A (100) slab of O₄RuTi in P-42₁m (t_film = 7.0 Å) was studied in r²SCAN+SOC (remark: doubtful: it includes the strain energy of another functional's geometry), where its surface energy equals 1.43 J m⁻².